crystal; case; method; remark; result
bare W(110); "C atom (bonded to 3 H and N; one of 8 alike) of intact adsorbed Zr(NMe2)4, coverage 0.88 per nm²"; RPBE ΔSCF on r2SCAN+rVV10 geometries; "its lab check passed, but had no case like this; at best metastable, as a reacted form is lower"; C 1s core-level binding energy (CLBE, Fermi-level reference, aligned to one measured peak) 285.49 eV
clean MgO(100) slab; "C atom (bonded to 2 H, O and C; one of 4 alike) of intact adsorbed Si(OEt)4, at a coverage of 0.71/nm²"; PBEsol ΔSCF on r2SCAN+rVV10 geometries; its lab check passed, but had no case like this; C 1s core-level binding energy (CLBE, from the surface's pre-adsorption vacuum level, aligned to one measured peak) 290.93 eV
amorphous SiO₂ surface with OSiMe3 and OH densities of 2.1 and 2.1 nm⁻², respectively; "C atom (in C5H8O2; bonded to 2 C and O) of reacted acetylacetone (enol) (turned into C6H11O2 (with CH3 from the slab, on Si)), at a coverage of 0.69/nm²"; r2SCAN ΔSCF on r2SCAN+rVV10 geometries; "its lab check passed, but had no case like this; one small patch, and a learned potential made the glass; the surface is metastable, as it has a lower form; other products may be lower"; C 1s core-level binding energy (CLBE, from the surface's pre-adsorption vacuum level, aligned to one measured peak) 291.05 eV
bare InP(110); "C atom (bonded to 3 H and Si; one of 6 alike) of intact adsorbed SiMe3(NHSiMe3), coverage 0.68 per nm²"; PBEsol ΔSCF on r2SCAN+rVV10 geometries; its lab check passed, but had no case like this; C 1s core-level binding energy (CLBE, from the surface's pre-adsorption vacuum level, aligned to one measured peak) 289.62 eV
hydroxylated m-HfO₂(1̄11) slab with 2.3 singly coordinated and 2.3 bridge-bonded OH groups per nm² of surface; "C atom (in C4H12N2Zr; bonded to 3 H and N; one of 4 alike) of the adsorbed product of the step O-H* + O-Zr(NMe2)3* → (O)2Zr(NMe2)2* + HNMe2 (earlier: Zr(NMe2)4 binds at O-H and loses NMe2 as HNMe2), at a coverage of 0.76/nm²"; PBEsol ΔSCF on r2SCAN+rVV10 geometries; "its lab check passed, but had no case like this; the product may have lower forms"; C 1s core-level binding energy (CLBE, from the surface's pre-adsorption vacuum level, aligned to one measured peak) 290.45 eV
adsorbate-free Ta(110); "C atom (in C10H8Mg; bonded to 2 C and Mg, and to 3 Ta of the surface; one of 2 alike) of reacted MgCp2 (split into C10H8Mg (on Ta) and 2 × H (on Ta)), at a coverage of 0.81/nm²"; PBEsol ΔSCF on r2SCAN+rVV10 geometries; "its lab check passed, but had no case like this; other products may be lower"; C 1s core-level binding energy (CLBE, Fermi-level reference, aligned to one measured peak) 283.91 eV
adsorbate-free Pt(111); "C atom (in C6H14NSi; bonded to 3 H and C; one of 4 alike) of reacted SiH3(NiPr2) (split into C6H14NSi (on Pt) and 3 × H (on Pt)), at a coverage of 0.94/nm²"; RPBE ΔSCF on r2SCAN+rVV10 geometries; "its lab check passed, but had no case like this; other products may be lower"; C 1s core-level binding energy (CLBE, Fermi-level reference, aligned to one measured peak) 284.41 eV
Si(100)-(2×1), with one F on each dimer atom; "C atom (bonded to 3 H and N; C-N 1.45 Å; one of 3 alike) of intact adsorbed HfCp(NMe2)3, coverage 0.85 per nm²"; r2SCAN ΔSCF on r2SCAN+rVV10 geometries; "its lab check passed, but had no case like this; partly dissociated, with a bond stretched by over 18%; at best metastable, as a reacted form is lower"; C 1s core-level binding energy (CLBE, from the surface's pre-adsorption vacuum level, aligned to one measured peak) 291.54 eV
adsorbate-free Al(111); "C atom (in C6H14N; bonded to 3 H and C; one of 4 alike) of the adsorbed product of the step SiH3(NiPr2) → SiH3* + NiPr2*, at a coverage of 0.91/nm²"; r2SCAN ΔSCF on r2SCAN+rVV10 geometries; "its lab check passed, but had no case like this; the product may have lower forms"; C 1s core-level binding energy (CLBE, Fermi-level reference, aligned to one measured peak) 284.61 eV
bare C54-TiSi2(001); "C atom (bonded to H and C, and to Si and Ti of the surface; one of 2 alike) of intact adsorbed C2H2, coverage 0.64 per nm²"; PBEsol ΔSCF on r2SCAN+rVV10 geometries; "its lab check passed, but had no case like this; the thin slab distorts; the surface is metastable, as it has a lower form"; C 1s core-level binding energy (CLBE, Fermi-level reference, aligned to one measured peak) 283.22 eV
bare Mo(110); "C atom (bonded to H and 2 C, and to Mo of the surface; C-C 1.43 to 1.47 Å, C-surface Mo 2.49 Å; one of 3 alike) of intact adsorbed SiPh(OMe)3, coverage 0.65 per nm²"; r2SCAN ΔSCF on r2SCAN+rVV10 geometries; its lab check passed, but had no case like this; C 1s core-level binding energy (CLBE, Fermi-level reference, aligned to one measured peak) 284.68 eV
clean In₀.₅Ga₀.₅As(110) slab; C atom (bonded to O and 2 C, and to As of the surface) of intact adsorbed hexafluoroacetylacetone (enol), at a coverage of 0.69/nm²; PBEsol ΔSCF on r2SCAN+rVV10 geometries; "its lab check passed, but had no case like this; the alloy is an ordered stand-in"; C 1s core-level binding energy (CLBE, from the surface's pre-adsorption vacuum level, aligned to one measured peak) 291.50 eV